* amorphous HfO2 with 6.7 OH per nm², reaction O-H* + GaMe3 → O-GaMe2* + CH4 (GaMe3 = trimethylgallium) at a full inhibitor layer of (dimethylamino)trimethylsilane (bound by SiMe3(NMe2) + H* → SiC3H9* + C2H7N; 2.5 per nm²), less one molecule per cell,, 1.19 nm² cell, gas at 10 Pa: transition-state theory on r2SCAN+rVV10 (remark: not checked against measurements; one patch of a glass that a learned potential made; with estimated vibrations) base-10 logarithm of the product desorption rate constant in s⁻¹ at 250 °C 11.2, lg of the reactive collision probability at the surface at 250 °C -0.1
* bare tungsten(110), WF6 adsorbed on a full inhibitor layer of (dimethylamino)trimethylsilane (bound by SiMe3(NMe2) → SiC5H14N* + ½ H2; 2.0 per nm²), 1.48 nm² supercell: r2SCAN+rVV10 (remark: it binds more strongly between the inhibitors; the adsorbed precursor is ionized, so this holds only at about one per cell) d(F_mol···H_inh), shortest 2.39 Å, precursor W height above the top non-hydrogen atom of the undisturbed layer 1.3 Å, Q_Bader(adsorbate) -0.70 e
* bare copper(111), reaction HfCp(NMe2)3 → C11H22HfN3* + H* (by C-H scission; HfCp(NMe2)3 = (cyclopentadienyl)tris(dimethylamido)hafnium) at a full inhibitor layer of octylphosphonic acid (bound by OctPO3H2 → PC8H18O3* + ½ H2; 5.4 per nm²), less one molecule per cell,, cell footprint 1.48 nm², gas pressure set to 10 Pa: transition-state theory on rev-vdW-DF2//r2SCAN+rVV10 (remark: not checked against measurements; a surface atom is drawn up, over an unknown barrier; from a constrained structure, not a true saddle; its electronic state is in doubt; the final products' energy is unknown; the reference layer relaxed to a lower form; with estimated vibrations) base-10 logarithm of the per-site net rate in s⁻¹ at 150 °C, assuming no competing reactions -52.1, base-10 logarithm of the per-site net rate in s⁻¹ at 250 °C, assuming no competing reactions -42.6, base-10 logarithm of the per-site net rate in s⁻¹ at 350 °C, assuming no competing reactions -36.2
* wz-CoO(0001) with 5.7 bridging OH nm⁻², as a model of the native oxide on cobalt, reaction MoO2Cl2 → MoO2Cl* + Cl* at a full inhibitor layer of butanethiol (bound by BuSH + OH* → C4H9S* + H2O; 5.7 per nm²), less one molecule per cell,, cell footprint 1.40 nm², gas pressure set to 10 Pa: transition-state theory on optB88-vdW//r2SCAN+rVV10 (remark: not checked against measurements; a product has no bond to the surface, and might desorb; a surface atom is drawn up, over an unknown barrier; from a constrained structure, not a true saddle; the product can fall back, so it assumes a further step that takes 1 s; the top may be a constrained point on the way into the layer; this method nearly closes the oxide's gap; with estimated vibrations) base-10 logarithm of the per-site net rate in s⁻¹ at 250 °C, assuming no competing reactions -2.4, base-10 logarithm of the per-site net rate in s⁻¹ at 400 °C, assuming no competing reactions -4.7, base-10 logarithm of the per-site net rate in s⁻¹ at 550 °C, assuming no competing reactions -6.2
* bare ruthenium(0001), reaction [C6H12BO2]* + Ru(tmm)(CO)3 → [C6H12BO2]Ru(tmm)(CO)2* + CO (Ru(tmm)(CO)3 = tricarbonyl(trimethylenemethane)ruthenium) at a full inhibitor layer of pinacolborane (bound by HBpin → BC6H12O2* + ½ H2; 2.5 per nm²), cell footprint 1.57 nm², gas pressure set to 10 Pa: transition-state theory on rev-vdW-DF2//r2SCAN+rVV10 (remark: not checked against measurements; a structure isn't fully relaxed; from a constrained structure, not a true saddle; with estimated vibrations) log10 k_fwd (k_fwd in s⁻¹, adsorbed reactant) at 250 °C -19.6
* product state of O-H* + Mo(cht)(CO)3 → O-Mo(CO)3(cht·H)* on amorphous TiO2 with 4.1 OH per nm², reaction Mo(CO)3(cht·H)* + H2 → MoH(CO)3* + cht·H2, cell footprint 1.46 nm², gas pressure set to 10 Pa: transition-state theory on r2SCAN+rVV10 (remark: not checked against measurements; one patch of a glass that a learned potential made; with estimated vibrations) base-10 logarithm of the per-site net rate in s⁻¹ at 150 °C, assuming no competing reactions -9.9, base-10 logarithm of the per-site net rate in s⁻¹ at 250 °C, assuming no competing reactions -7.5, base-10 logarithm of the per-site net rate in s⁻¹ at 350 °C, assuming no competing reactions -5.9, base-10 logarithm of the per-site net rate in s⁻¹ at 450 °C, assuming no competing reactions -4.7
* clean C54-TiSi2(001) surface, reaction HfCp(OMe)3 → Hf(C5H5)(OMe)2* + OMe* (HfCp(OMe)3 = (cyclopentadienyl)trimethoxohafnium), 1.57 nm² supercell: r2SCAN+rVV10 (remark: not checked against measurements; other bonds change too; the slab has a lower form) reaction energy from the separated reactants to the adsorbed products -3.44 eV
* amorphous Ta2O5 (4.7 OH per nm²) that has undergone O-H* + MoO2Br2 → O-MoO2Br* + HBr, reaction MoO2Br* + H2 → MoHO2* + HBr, cell footprint 1.27 nm², gas pressure set to 10 Pa: transition-state theory on ωB97M-V//r2SCAN+rVV10 (remark: not checked against measurements; one patch of a glass that a learned potential made; the adsorbed and transition states count from slightly different forms of the surface; the precursor's own reaction is doubtful; the slab has a lower form) Arrhenius E_a of the reaction from the adsorbed state at 250 °C 1.66 eV, log10 k_fwd (k_fwd in s⁻¹, adsorbed reactant) at 250 °C -6.1
* clean TiN(100), reaction LaCp3 → C15H14La* + H* (by C-H scission, with the H going to the surface's N; LaCp3 = tris(cyclopentadienyl)lanthanum), 1.16 nm² supercell: r2SCAN+rVV10 (remark: this method missed its lab check on barriers) surface reaction barrier starting from the adsorbed state 0.80 eV, TS energy relative to separated reactants -0.50 eV
* amorphous Al2O3 with 7.2 OH per nm², carrying the product of O-H* + RuCp2 → O-Ru(C5H5)* + CpH, reaction Ru(C5H5)* + H2 → RuH* + CpH, 1.11 nm² cell: HSE06-D3(BJ)//r2SCAN+rVV10 (remark: not checked against measurements; a lower path may exist; one patch of a glass that a learned potential made; the slab has a lower form) TS energy relative to separated reactants 1.16 eV
* hydroxylated monoclinic ZrO2(-111), with 4.5 bridging OH per nm², carrying the product of O-H* + MoCp2H2 → O-MoH2(C5H5)* + CpH, reaction MoH2(C5H5)* + H2 → MoH3(C5H5)* + H* (with that H on an atom that held the fragment), 1.33 nm² supercell: HSE06-D3(BJ)//r2SCAN+rVV10 (remark: not checked against measurements) reaction energy from the separated reactants to the adsorbed products -0.85 eV
* Cu2O(100) with 5.6 bridging OH per nm² (a model of copper's native oxide), reaction O-[C6H11]* + HfCl4 → O-HfCl3* + [C6H11]Cl at a full inhibitor layer of 3-hexyne (bound by hexyne + H* → C6H11*; 2.8 per nm²), 1.43 nm² cell: r2SCAN+rVV10 (remark: not checked against measurements; a higher saddle may lie on the way; an unconfirmed saddle) TS energy relative to separated reactants 1.51 eV, surface reaction barrier starting from the adsorbed state 3.01 eV